Calculated properties

optB88-vdW//r2SCAN+rVV10 gives the reaction [C4H9O3P]H* + Hf(MeCp)2Me(OMe) → [C4H9O3P]Hf(MeCp)2(OMe)* + CH4 (Hf(MeCp)2Me(OMe) = methoxo(methyl)bis(methylcyclopentadienyl)hafnium) at a full inhibitor layer of butylphosphonic acid (bound by BuPO3H2 + OH* → PC4H10O3* + H2O; 3.4 per nm²) on a-SiO$_2$ (4.1 OH/nm²) (1.45 nm² periodic slab model) (remark: not checked against measurements; a spectator ligand has slipped on or left its metal; one patch of a glass that a learned potential made; the slab has a lower form) a reaction energy with the products still adsorbed, referenced to the separated reactants of -2.56 eV. PBEsol on r2SCAN+rVV10 geometries gives a free-standing (112) film of 10 cation layers cut from tetragonal (P42/nmc) ZrO2 (indexed on a 3.6 × 3.6 × 5.2 Å cell, bare) (remark: not checked against measurements) a γ$_{surf}$ (mean of both faces) of 1.56 J m-2, a relative energy ΔE referenced to monoclinic P21/c bulk of 439.6 meV per cation, an E$_{rel}$ of the parent crystal (reference: bulk monoclinic P21/c) of 78.7 meV per cation and a vacuum-level difference ΔE$_{vac}$ between the two sides (absolute value) of 0.00 eV. r2SCAN+rVV10 gives polar orthorhombic (Pca2_1) Hf$_{0.5}$Zr$_{0.5}$O$_2$, La on 6.25% of cation sites, Ge on 3.12% of cation sites, compensating O vacancies on 1.56% of O sites (0 GPa, one Zr$_{15}$Hf$_{14}$La$_2$GeO$_{63}$ quasirandom supercell, spatially uniform +P to −P switching, tetragonal pathway) (remark: not checked against measurements; includes an atom's hop to another site) a ferroelectric switching barrier of 34.4 meV per formula unit, an energy of the switched state referenced to the as-built state, dopants staying on the same sites of -5.6 meV per formula unit and a switched charge density along c divided by two (P$_s$) of 46.7 μC cm⁻². HSE06 predicts that a defect pair of a Sn-on-Hf substitution and an O vacancy defect in monoclinic HfO$_2$ (#14) (charge +1, spin 1/2, on the O site with 3 Hf at a mean 2.08 Å, about C1 symmetry, nucleus: O with 3 Hf at 2.14 to 2.21 Å and 1 Sn at 2.18 Å, 2.18 Å from the atom with the most spin) (remark: this charge is never the stable one) has a ¹⁷O A-tensor eigenvalue of smallest magnitude of -53.5 MHz, a ¹⁷O principal hyperfine coupling constant (middle by magnitude) of -53.7 MHz, a ¹⁷O HFC principal value A$_{ii}$ (greatest in magnitude) of -94.9 MHz and a core-polarization contribution to the ¹⁷O isotropic hyperfine coupling constant of 10.8 MHz. rev-vdW-DF2 gives Al(CH$_3$)$_2$Cl(ads) → Al(CH$_3$)$_2$(ads) + Cl(ads) on the Cu(111) surface (remark: this method puts whole depositions too far uphill) a reaction energy for separately adsorbed reactants and products of 0.23 eV. r2SCAN predicts that a defect pair of As on a lattice site and the O interstitial in diamond cubic Si (charge +1, Cs symmetry, local vibrational mode: the highest of 2, an asymmetric Si-O-Si stretch) has a harmonic frequency of 1143 cm^-1, a harmonic vibrational frequency (64-site supercell, single k-point) of 1137 cm^-1 and an ω$_{harm}$ (¹⁶O→¹⁸O at defect O) of 1091 cm^-1. one-shot HSE06 on r2SCAN+rVV10 orbitals and geometries predicts that a substrate-free cubic CeO$_2$ film (Fm-3m fluorite phase, (110) orientation, 7 cation layers) (unpassivated) (remark: not checked against measurements; one-shot gaps come out too wide in this compound; the k-mesh can miss a band edge) has a χ (bulk CBM, two-surface average) of 1.60 eV. LAK ΔSCF on r2SCAN geometries predicts that a hydroxyl's O at interstitial H (charge -1; with two electrons trapped on metals) in a-InGaZnO$_4$ at a low density of 5.53 g/cm³ (remark: a learned potential made the glass; without the cell's charged background, about 0.2 eV higher per unit of positive charge; some sites may ionize in a larger cell; some sites aren't minima in HSE06; most sites include a lasting rearrangement of the glass; most sites are probably less stable than at charge +1) has a ΔE$_B$(O 1s) averaged over the 4 sites with a first coordination shell of 1 In and 1 Ga, measured from the mean O value in the film without defects of 1.44 eV, a mean O 1s binding energy of the 3 sites bound to 1 In, 1 Ga and 1 Zn minus that of all O atoms in the defect-free film of 1.79 eV and a ΔE$_B$(O 1s) averaged over the 3 sites with a first coordination shell of 1 In and 1 Zn, measured from the mean O value in the film without defects of 0.72 eV. rev-vdW-DF2 gives the reaction NiCl2* + SiH3* → NiCl* + SiH3Cl* on Ni-terminated δ-Ni2Si(100) (axes b < a < c) (remark: this method puts whole depositions too far uphill) a reaction energy for separately adsorbed reactants and products of 0.38 eV. r2SCAN-D4//ωB97X-D3(BJ) predicts that the gas-phase EI fragmentation pathway AlCl₂(OSiH₃) + e⁻ → AlCl(OSiH₃) + Cl⁺ + 2e⁻ (remark: not checked against measurements) has a thermochemical threshold E$_{th}$(0 K) of 17.95 eV. r2SCAN+rVV10 gives polar orthorhombic (Pca21) ZrO2 with In on 12.5% of the cation sites and Ta on 12.5% of the cation sites (stress-free, one quasi-random Zr24In4Ta4O64 cell) an average Bader charge per In atom of 2.03 e, an average Bader charge per Zr atom of 2.69 e, an average Bader charge per Ta atom of 3.03 e and an average Bader charge per O atom of -1.33 e. HSE06 gives Ta$_2$PdSe$_6$ (#12) (r2SCAN-optimized geometry with lattice parameters b < c < a) (remark: without dispersion, so weakly bound layers or chains may lie too far apart) a ρλ product (constant mean free path, from the direction-averaged conductivity) of 90.5 ×10⁻¹⁶ Ω m². r2SCAN+rVV10//rev-vdW-DF2 predicts that SiCl$_2$I$_2$ on Ni/Si-terminated NiSi(111) (remark: the same calculation in rev-vdW-DF2 missed its lab check) has an E$_{ads}$ (negative if bound) of -0.73 eV and a ΔE$_{form}$ (ref. HCl(g), SiH$_4$(g), HI(g), H$_2$(g)) of -3.71 eV. PBE0-D3(BJ) gives the gas-phase reaction Rh(acac)(chd) + H2 → RhH(chd) + Hacac (acac: acetylacetonato, chd: 1,3-cyclohexadiene) (remark: not checked against measurements) a 298 K reaction enthalpy of 162.7 kJ mol⁻¹ and a reaction entropy at 298 K and 1 bar of 86 J/(mol K). transition-state theory on optB88-vdW//r2SCAN+rVV10 gives the reaction C3H7Cl2Si* + H2 → C3H8Cl2Si + H* at a full inhibitor layer of trichloro(propyl)silane (bound by Si(nPr)Cl3 + H* → SiC3H7Cl2* + HCl; 2.7 per nm²) on a-Al$_2$O$_3$ (7.2 OH/nm²) (1.11 nm² supercell, gas pressure 10 Pa) (remark: r2SCAN+rVV10 missed its lab check on layers' densities and losses; a higher saddle may lie on the way; one patch of a glass that a learned potential made; other bonds change too; the slab has a lower form) an Arrhenius activation energy at 250 °C, relative to the adsorbed state of 2.19 eV, a log10[k(250 °C)/s⁻¹] for the adsorbed precursor state reacting of -11.0, a log10 of the reverse rate constant in s⁻¹ at 250 °C of 5.3 and a log10 of the reaction probability per surface collision at 250 °C of -23.0. rev-vdW-DF2 on r2SCAN+rVV10 geometries gives one Co adatom on freestanding perfect 1H-WSe$_2$ monolayer with the in-plane lattice expanded by 2% biaxially (remark: the same calculation in r2SCAN+rVV10 missed its lab check) an E$_{bind}$ at the most favourable binding site, free-atom reference, positive when bound of 2.50 eV and an energy of the transition state for crossing the sheet, with the free atom as zero of -1.61 eV.